DFT results

r2SCAN+rVV10 with independent particles and HSE06's gap, where absorption reaches 1 per μm gives Sn<sub>2</sub>PdCdO<sub>6</sub> in Cmmm (gap: HSE06, wavelength: 589, thickness: 500) (remark: by direct transitions alone, 1.87 eV above the indirect gap) a photon energy at α = 1 × 10⁴ cm⁻¹ of 3.19 eV.

r2SCAN+U with independent particles and HSE06's gap, where absorption reaches 1 per μm gives ordered YW<sub>0.125</sub>Mo<sub>0.875</sub>O<sub>3</sub> in P1 (gap: HSE06, wavelength: 589, thickness: 500) (remark: 0.32 eV above the gap) a photon energy at α = 1 × 10⁴ cm⁻¹ of 2.53 eV.